DFT results

Within rev-vdW-DF2, CH2CHCH adsorbed on Ni-terminated δ-Ni2Si(100) (axes b < a < c) precovered with 8.6 SiCl per nm² (1.05 nm² cell) (remark: the surface itself rearranges; the layer rearranges into a higher form than its reference, and a lower one may exist; the layer has a lower arrangement that the search missed) is found to have a net Bader charge on the adsorbate of -0.82 e, a work function change on adsorption of -0.22 eV and a highest harmonic wavenumber of the adsorbate of 3164 cm-1.
Within HSE06 hybrid DFT, the oxygen–oxygen complex (O_C–O_C) in cubic carbon (C) (Fd-3m) (q = -1, S = 1/2, approximate Cs symmetry) is found to have a net spin on all the C atoms of 0.88 electrons and a net spin on all the O atoms of 0.12 electrons.
Within r2SCAN-D4//ωB97X-D3(BJ), the gas-phase dissociative ionization e⁻ + Pt(MeCp)Me2(NH2) → PtMe2(NH2)⁺ + MeCp + 2 e⁻ (remark: not checked against measurements) is found to have a thermochemical threshold energy at 0 K of 9.58 eV.
Within RPBE//r2SCAN+rVV10, the reaction H2O(g) → OH* + H* (dissociative adsorption) at the two atoms of one dimer (bare Ge and bare Ge) on Ge(001)-(2×1):Cl surface, apart from the reacting sites (2.56 nm² surface cell) (remark: r2SCAN+rVV10 missed its lab check on barriers) is found to have an activation barrier (from the adsorbed state) of 1.29 eV, a transition-state energy (relative to the separated reactants) of 0.61 eV and a reverse barrier of 1.30 eV.
An O atom (neighbours Ga at 1.91 Å (which has 4 O), Ga at 2.07 Å (5 O), In at 2.23 Å (5 O), In at 2.24 Å (7 O)) in non-crystalline In-Ga oxide of metal composition In:Ga = 3:1 (defect-free quenched configuration #5, spectral broadening 1 eV, measured ZnO peak used as the energy calibration standard) was studied in r2SCAN with a full core hole (remark: such values missed their lab check; a learned potential made the glass), where its onset of the O K-edge absorption (where the cross-section reaches 0.25 Mb) equals 532.33 eV, its centroid of the O K-edge absorption (over 528 to 548 eV) equals 538.52 eV, its peak energy of the O K-edge absorption (1st of 3 peaks) equals 533.9 eV, its peak energy of the O K-edge absorption (2nd of 3 peaks) equals 536.9 eV and its peak energy of the O K-edge absorption (3rd of 3 peaks) equals 540.6 eV.
An N atom (bonded to 2 H and N, and to Zn of the surface; donating an H bond to O; one of 2 alike) of intact adsorbed N2H4 on hydroxylated wurtzite ZnO(0001), with 5.6 bridging OH per nm² (coverage 0.92 per nm²) was studied in HSE06 ΔSCF on r2SCAN+rVV10 geometries (remark: the slab has an unscreened polarization field; the slab's own field lowers the top's lines by roughly 0.2 eV against the substrate's; a bond of the surface opens), where its core-level N 1s binding energy (from the vacuum level of the adsorbate-free surface, calibrated to one measured line) equals 404.27 eV.
H_i near the o-HfO2(100)/a-Al2O3 interface (1.5 Å into the orthorhombic HfO2 from interface 1, bonded to 1 Hf + 1 O at charge +1, bonded to 2 Hf at charge -1, Fermi level at the VBM of orthorhombic HfO2, against H2 molecules) was studied in HISS (remark: one site in one model; the H stays a proton, with its electrons on the stack's own atoms; not checked against measurements), where its formation energy (charge 0) equals 2.68 eV.
isolated Zr atom on substrate-free 1T-ZrS2 single layer with a cross-layer S vacancy pair on nearest-neighbour top and bottom sites was studied in r2SCAN+rVV10 (remark: this method missed its lab check; the empty opening is metastable), where its binding energy (at its deepest site, against the free atom, positive if bound) equals 6.15 eV, its energy relative to the free atom (at the transition state for passing through) equals -3.81 eV, its energy relative to bulk Zr (at its deepest site) equals -0.19 eV, its energy relative to bulk Zr (at the transition state for passing through) equals 2.15 eV, its energy relative to an adatom on the pristine sheet (at its deepest site) equals -0.75 eV and its energy relative to an adatom on the pristine sheet (at the transition state for passing through) equals 1.59 eV.